tetragonal Mn3Pt (space group #115), (100) in-plane biaxial strain of +4.5%, no out-of-plane cell relaxation / r2SCAN / magnetic moment: 0.00 μB/atom
monoclinic ordered Ta0.5Nb0.5P (space group #7) / PET-MAD-S 1.6 (machine-learned potential) / volume: 15.9 Å³/atom
cubic YReFe4 (space group #216) / r2SCAN / density: 9.537 g/cm³ / mean distance to the nearest neighbour: 2.619 Å / lattice constant a: 7.028 Å / mean distance from the Fe site to its 6 nearest neighbours: 2.485 Å
tetragonal Ba2CdN2 (space group #139), uniaxial [110] strain of +1% / PBEsol / calculated band gap: 0.28 eV
rhombohedral PdCo3GeSi3 (space group #146), under an applied pressure of 5 GPa / r2SCAN / volume: 11.5 Å³/atom
monoclinic orthophosphoric acid (space group #8), under an applied pressure of 4 GPa / rev-vdW-DF2 (remark: doubtful) / hole mass (harmonic mean over directions): 2.503 m_e
hexagonal PtZn2Ge (space group #194), (0001) biaxial strain, ε = +3% / PBEsol / density of states within about 0.2 eV of the Fermi level: 0.185 states/eV per atom / energy relative to the unstrained cell: 26.52 meV/atom / mean in-plane stress, positive in tension: 8.467 GPa
tetragonal AuInS2 (space group #84) / LAK / calculated smallest direct gap: 3.600 eV
trigonal ZrSnS2Se2 (space group #156), (0001) biaxial strain, ε = +2.4% / GLLB-SC / electron effective mass: 0.50 m_e
triclinic Y4V3GaO12 (space group #2) / MACE-MPA-0 (machine-learned potential) / bulk modulus: 175 GPa
orthorhombic Cs2MgPb (space group #63) / r2SCAN / formation energy: -0.25 eV/atom
monoclinic SrAuO2 (space group #12), uniaxial [010] strain of -1.5% / mBJ (remark: doubtful) / electron effective mass: 1.35 m_e
orthorhombic VMnCoCu (space group #47) / LDA (remark: doubtful) / elastic Debye temperature: 539.5 K
tetragonal Ba2Au3Se2Te2 (space group #139) / HSE06 (remark: doubtful: it includes the strain energy of another functional's geometry) / formation energy: -0.78 eV/atom
PbCrF6 (space group I4/m) / PBEsol+SOC / magnetic moment: 0.25 μB/atom
Sr2SH2 (space group I4/mmm) / PET-MAD-S 1.6 (machine-learned potential) / shear modulus (Hill average): 28.12 GPa / Young's modulus (Hill average): 70.73 GPa / elastic constant C11: 127.7 GPa / elastic constant C12: 4.76 GPa / elastic constant C13: 17.56 GPa / elastic constant C33: 102.7 GPa